crystal; space group; theory; theoretical widest gap near the Fermi level [eV]; theoretical gap between filled and empty levels [eV]
Cd₅Se₃Te₄Zn₂; R3m; HSE06; 1.037; 1.037